Computed values

Crystal, System, Method, Remark, (+/0) defect level below the bottom of the conduction band [eV], (0/−) defect level below the bottom of the conduction band [eV], (+/0) defect level above the top of the valence band [eV], (0/−) defect level above the top of the valence band [eV]
one N atom replacing one O atom in a-InGaZnO4, "O site originally coordinated by Ga (1.89 Å), two Zn (2.07 and 2.15 Å) and In (2.13 Å)", HISS, "a learned potential made the glass; not checked against measurements, and a related check on crystals missed; a single hole may be bound too weakly; one site in one model", 1.13, 0.93, 2.30, 2.50